Sr3Au3Sn8 in C2/m by r2SCAN meta-GGA -> ωp 3.36 eV, RMS Fermi velocity 5.92 ×10⁵ m/s, ρλ 27.8 ×10⁻¹⁶ Ω m², plasma frequency along the direction where it is lowest 2.16 eV, largest principal plasma frequency 4.35 eV, product of bulk resistivity and mean free path (ρ0λ) along the optimal axis 17.4 ×10⁻¹⁶ Ω m²
orthorhombic Os2ThB2 in Fddd, #70 by r2SCAN meta-GGA -> ωp 3.39 eV, RMS Fermi velocity 5.00 ×10⁵ m/s, ρλ 22.4 ×10⁻¹⁶ Ω m², plasma frequency along the direction where it is lowest 2.90 eV, largest principal plasma frequency 4.18 eV, product of bulk resistivity and mean free path (ρ0λ) along the optimal axis 15.2 ×10⁻¹⁶ Ω m²
Sc2Mg3Ru in P4/mmm by r2SCAN meta-GGA -> ωp 4.87 eV, RMS Fermi velocity 6.89 ×10⁵ m/s, ρλ 15.0 ×10⁻¹⁶ Ω m², plasma frequency along the direction where it is lowest 4.64 eV, largest principal plasma frequency 5.30 eV, product of bulk resistivity and mean free path (ρ0λ) along the optimal axis 12.6 ×10⁻¹⁶ Ω m²
CuPd2Se2 in Ibam by r2SCAN meta-GGA -> ωp 3.24 eV, RMS Fermi velocity 2.81 ×10⁵ m/s, ρλ 15.9 ×10⁻¹⁶ Ω m², plasma frequency along the direction where it is lowest 2.29 eV, largest principal plasma frequency 3.87 eV, product of bulk resistivity and mean free path (ρ0λ) along the optimal axis 13.9 ×10⁻¹⁶ Ω m²
Tb5Sb3 in P63/mcm by r²SCAN+rVV10 -> ωp 2.53 eV, RMS Fermi velocity 3.12 ×10⁵ m/s, ρλ 26.3 ×10⁻¹⁶ Ω m², plasma frequency along the direction where it is lowest 2.14 eV, largest principal plasma frequency 3.18 eV, product of bulk resistivity and mean free path (ρ0λ) along the optimal axis 18.0 ×10⁻¹⁶ Ω m²
monoclinic Y6AsTe3Se2 in C2/m, #12 by r²SCAN+rVV10 -> ωp 3.12 eV, RMS Fermi velocity 5.19 ×10⁵ m/s, ρλ 28.1 ×10⁻¹⁶ Ω m², plasma frequency along the direction where it is lowest 2.20 eV, largest principal plasma frequency 3.53 eV, product of bulk resistivity and mean free path (ρ0λ) along the optimal axis 22.5 ×10⁻¹⁶ Ω m²
Au2Al in Cmc21 by r2SCAN meta-GGA -> ωp 3.80 eV, RMS Fermi velocity 7.18 ×10⁵ m/s, ρλ 27.1 ×10⁻¹⁶ Ω m², plasma frequency along the direction where it is lowest 3.49 eV, largest principal plasma frequency 4.19 eV, product of bulk resistivity and mean free path (ρ0λ) along the optimal axis 23.0 ×10⁻¹⁶ Ω m²
tetragonal Ru3Zr2Y in P4/mmm, #123 by r2SCAN meta-GGA -> ωp 5.14 eV, RMS Fermi velocity 7.77 ×10⁵ m/s, ρλ 15.1 ×10⁻¹⁶ Ω m², plasma frequency along the direction where it is lowest 5.01 eV, largest principal plasma frequency 5.20 eV, product of bulk resistivity and mean free path (ρ0λ) along the optimal axis 14.9 ×10⁻¹⁶ Ω m²
orthorhombic Pd3TiZr2 in Cmmm, #65 by r2SCAN meta-GGA -> ωp 3.85 eV, RMS Fermi velocity 3.77 ×10⁵ m/s, ρλ 13.6 ×10⁻¹⁶ Ω m², plasma frequency along the direction where it is lowest 3.02 eV, largest principal plasma frequency 4.68 eV, product of bulk resistivity and mean free path (ρ0λ) along the optimal axis 9.46 ×10⁻¹⁶ Ω m²
TcO2F in Imma by r2SCAN meta-GGA -> ωp 4.60 eV, RMS Fermi velocity 5.11 ×10⁵ m/s, ρλ 12.5 ×10⁻¹⁶ Ω m², plasma frequency along the direction where it is lowest 3.35 eV, largest principal plasma frequency 5.32 eV, product of bulk resistivity and mean free path (ρ0λ) along the optimal axis 9.53 ×10⁻¹⁶ Ω m²
cubic GaRuNiV in F-43m, #216 by r2SCAN meta-GGA -> ωp 1.53 eV, RMS Fermi velocity 2.86 ×10⁵ m/s, ρλ 68.6 ×10⁻¹⁶ Ω m², spin polarisation of the current 100 %
monoclinic Al3Er2Si2 in C2/m, #12 by r2SCAN meta-GGA -> ωp 4.38 eV, RMS Fermi velocity 7.20 ×10⁵ m/s, ρλ 19.5 ×10⁻¹⁶ Ω m², plasma frequency along the direction where it is lowest 3.95 eV, largest principal plasma frequency 4.71 eV, product of bulk resistivity and mean free path (ρ0λ) along the optimal axis 17.5 ×10⁻¹⁶ Ω m²
orthorhombic Ga2Zn9Sc3 in Immm, #71 by r2SCAN meta-GGA -> ωp 4.26 eV, RMS Fermi velocity 5.34 ×10⁵ m/s, ρλ 15.7 ×10⁻¹⁶ Ω m², plasma frequency along the direction where it is lowest 3.84 eV, largest principal plasma frequency 4.70 eV, product of bulk resistivity and mean free path (ρ0λ) along the optimal axis 13.1 ×10⁻¹⁶ Ω m²
orthorhombic SnPt2Mg2 in Immm, #71 by r2SCAN meta-GGA -> ωp 6.25 eV, RMS Fermi velocity 8.77 ×10⁵ m/s, ρλ 11.8 ×10⁻¹⁶ Ω m², plasma frequency along the direction where it is lowest 4.68 eV, largest principal plasma frequency 8.21 eV, product of bulk resistivity and mean free path (ρ0λ) along the optimal axis 7.76 ×10⁻¹⁶ Ω m²
HfPt2Al3 in Pmc21 by r2SCAN meta-GGA -> ωp 3.44 eV, RMS Fermi velocity 4.50 ×10⁵ m/s, ρλ 19.7 ×10⁻¹⁶ Ω m², plasma frequency along the direction where it is lowest 3.02 eV, largest principal plasma frequency 4.07 eV, product of bulk resistivity and mean free path (ρ0λ) along the optimal axis 14.2 ×10⁻¹⁶ Ω m²
rhombohedral Ti3N in R-3c, #167 by r2SCAN meta-GGA -> ωp 2.75 eV, RMS Fermi velocity 2.30 ×10⁵ m/s, ρλ 15.5 ×10⁻¹⁶ Ω m², plasma frequency along the direction where it is lowest 2.40 eV, largest principal plasma frequency 3.35 eV, product of bulk resistivity and mean free path (ρ0λ) along the optimal axis 11.0 ×10⁻¹⁶ Ω m²
EuPd3B in Pm-3m by r2SCAN meta-GGA -> ωp 2.98 eV, RMS Fermi velocity 2.32 ×10⁵ m/s, ρλ 14.9 ×10⁻¹⁶ Ω m²
tetragonal SnPdRhLaSb in P4/nmm, #129 by r2SCAN meta-GGA -> ωp 4.26 eV, RMS Fermi velocity 5.67 ×10⁵ m/s, ρλ 16.2 ×10⁻¹⁶ Ω m², plasma frequency along the direction where it is lowest 4.09 eV, largest principal plasma frequency 4.35 eV, product of bulk resistivity and mean free path (ρ0λ) along the optimal axis 15.2 ×10⁻¹⁶ Ω m²
Ta5W4Pt in P4/mmm by r2SCAN meta-GGA -> ωp 4.56 eV, RMS Fermi velocity 4.92 ×10⁵ m/s, ρλ 13.1 ×10⁻¹⁶ Ω m², plasma frequency along the direction where it is lowest 3.83 eV, largest principal plasma frequency 4.89 eV, product of bulk resistivity and mean free path (ρ0λ) along the optimal axis 11.1 ×10⁻¹⁶ Ω m²
Ac2VN3 in C2/c by r2SCAN meta-GGA -> ωp 1.65 eV, RMS Fermi velocity 2.05 ×10⁵ m/s, ρλ 40.7 ×10⁻¹⁶ Ω m², plasma frequency along the direction where it is lowest 1.14 eV, largest principal plasma frequency 2.03 eV, product of bulk resistivity and mean free path (ρ0λ) along the optimal axis 29.4 ×10⁻¹⁶ Ω m²
orthorhombic Co5Mn3 in Cmmm, #65 by r2SCAN meta-GGA -> ωp 4.03 eV, RMS Fermi velocity 4.15 ×10⁵ m/s, ρλ 15.3 ×10⁻¹⁶ Ω m², plasma frequency along the direction where it is lowest 3.94 eV, largest principal plasma frequency 4.08 eV, product of bulk resistivity and mean free path (ρ0λ) along the optimal axis 14.7 ×10⁻¹⁶ Ω m²
monoclinic Sn3Au2Ag4 in C2/m, #12 by r2SCAN meta-GGA -> ωp 5.68 eV, RMS Fermi velocity 9.50 ×10⁵ m/s, ρλ 15.1 ×10⁻¹⁶ Ω m², plasma frequency along the direction where it is lowest 5.11 eV, largest principal plasma frequency 6.32 eV, product of bulk resistivity and mean free path (ρ0λ) along the optimal axis 12.4 ×10⁻¹⁶ Ω m²
orthorhombic ZnCu3Sr3 in Cmcm, #63 by r2SCAN meta-GGA -> ωp 2.67 eV, RMS Fermi velocity 4.05 ×10⁵ m/s, ρλ 30.7 ×10⁻¹⁶ Ω m², plasma frequency along the direction where it is lowest 1.77 eV, largest principal plasma frequency 3.38 eV, product of bulk resistivity and mean free path (ρ0λ) along the optimal axis 21.0 ×10⁻¹⁶ Ω m²
LaRuAl11 in C2/m by r2SCAN meta-GGA -> ωp 4.96 eV, RMS Fermi velocity 6.58 ×10⁵ m/s, ρλ 14.4 ×10⁻¹⁶ Ω m², plasma frequency along the direction where it is lowest 3.92 eV, largest principal plasma frequency 5.70 eV, product of bulk resistivity and mean free path (ρ0λ) along the optimal axis 11.1 ×10⁻¹⁶ Ω m²
trigonal ThBi2Ba3O9 in P-3m1, #164 by r2SCAN meta-GGA -> ωp 0.84 eV, RMS Fermi velocity 4.54 ×10⁵ m/s, ρλ 334 ×10⁻¹⁶ Ω m², plasma frequency along the direction where it is lowest 0.40 eV, largest principal plasma frequency 0.98 eV, product of bulk resistivity and mean free path (ρ0λ) along the optimal axis 245 ×10⁻¹⁶ Ω m²
Ta3Mo13 in Amm2 by r2SCAN meta-GGA -> ωp 6.50 eV, RMS Fermi velocity 7.52 ×10⁵ m/s, ρλ 9.66 ×10⁻¹⁶ Ω m², plasma frequency along the direction where it is lowest 6.45 eV, largest principal plasma frequency 6.54 eV, product of bulk resistivity and mean free path (ρ0λ) along the optimal axis 9.52 ×10⁻¹⁶ Ω m²
orthorhombic In2PtBa in Cmcm, #63 by r2SCAN meta-GGA -> ωp 3.73 eV, RMS Fermi velocity 5.94 ×10⁵ m/s, ρλ 22.1 ×10⁻¹⁶ Ω m², plasma frequency along the direction where it is lowest 3.53 eV, largest principal plasma frequency 3.95 eV, product of bulk resistivity and mean free path (ρ0λ) along the optimal axis 20.3 ×10⁻¹⁶ Ω m²
orthorhombic IrY3Se2 in Fddd, #70 by r2SCAN meta-GGA -> ωp 1.94 eV, RMS Fermi velocity 2.27 ×10⁵ m/s, ρλ 33.4 ×10⁻¹⁶ Ω m², plasma frequency along the direction where it is lowest 1.30 eV, largest principal plasma frequency 2.54 eV, product of bulk resistivity and mean free path (ρ0λ) along the optimal axis 20.8 ×10⁻¹⁶ Ω m²
monoclinic Bi4ScLa2Ca in P2/m, #10 by r²SCAN+rVV10 -> ωp 2.58 eV, RMS Fermi velocity 4.29 ×10⁵ m/s, ρλ 34.8 ×10⁻¹⁶ Ω m², plasma frequency along the direction where it is lowest 2.30 eV, largest principal plasma frequency 2.78 eV, product of bulk resistivity and mean free path (ρ0λ) along the optimal axis 30.1 ×10⁻¹⁶ Ω m²
LaRhC2 in Amm2 by r2SCAN meta-GGA -> ωp 1.54 eV, RMS Fermi velocity 3.03 ×10⁵ m/s, ρλ 65.6 ×10⁻¹⁶ Ω m², plasma frequency along the direction where it is lowest 1.31 eV, largest principal plasma frequency 1.67 eV, product of bulk resistivity and mean free path (ρ0λ) along the optimal axis 59.5 ×10⁻¹⁶ Ω m²
tetragonal Al4ZnPd2 in P4/mmm, #123 by r2SCAN meta-GGA -> ωp 6.74 eV, RMS Fermi velocity 10.7 ×10⁵ m/s, ρλ 12.4 ×10⁻¹⁶ Ω m², plasma frequency along the direction where it is lowest 6.30 eV, largest principal plasma frequency 6.95 eV, product of bulk resistivity and mean free path (ρ0λ) along the optimal axis 11.6 ×10⁻¹⁶ Ω m²
tetragonal Ga4IrRh in I4_1/amd, #141 by r2SCAN meta-GGA -> ωp 7.01 eV, RMS Fermi velocity 8.17 ×10⁵ m/s, ρλ 9.02 ×10⁻¹⁶ Ω m², plasma frequency along the direction where it is lowest 7.00 eV, largest principal plasma frequency 7.01 eV, product of bulk resistivity and mean free path (ρ0λ) along the optimal axis 9.00 ×10⁻¹⁶ Ω m²